formula & system & functional & remark & isotropic hyperfine interaction constant of the ¹⁷O nucleus [MHz] & ¹⁷O HFC tensor principal value of least magnitude [MHz] & intermediate-magnitude principal value of the ¹⁷O hyperfine tensor [MHz] & ¹⁷O hyperfine coupling A_zz (largest-magnitude principal value) [MHz] \\
\hline
amorphous multicomponent oxide with In, Ga and Zn cations in a mole ratio of 1:1:2 & O atom (neighbours Zn at 1.90 Å (which has 2 O), Ga at 1.97 Å (5 O), Zn at 2.07 Å (3 O), Zn at 2.16 Å (5 O); 2.45 Å from the defect) at an O vacancy with one H 3.4 Å away (charge 0; as H on metal; the missing O was bonded to 1 Ga and 3 Zn; the metals nearest to the vacant site are Zn at 1.8 Å, Ga at 1.8 Å, Zn at 2.9 Å, Zn at 3.4 Å and Zn at 3.4 Å) & DFT (r2SCAN) & not checked against measurements; a learned potential made the glass; this form is never the stable one in HSE06 & -35.8 & -26.5 & -26.7 & -54.2 \\
amorphous Ga-Zn oxide (Ga:Zn = 1:5) & O atom (neighbours Ga at 1.84 Å (which has 3 O), Ga at 1.88 Å (4 O), Zn at 2.05 Å (4 O); 2.51 Å from the defect) at an O vacancy (charge +1; the missing O was bonded to 1 Ga and 3 Zn; nearest metals Ga at 1.7 Å, Zn at 2.0 Å, Zn at 2.6 Å, Zn at 2.8 Å and Ga at 3.2 Å) & LAK on r2SCAN geometries & not checked against measurements; a learned potential made the glass; this form is never the stable one in HSE06 & -40.3 & -23.8 & -24.3 & -72.9 \\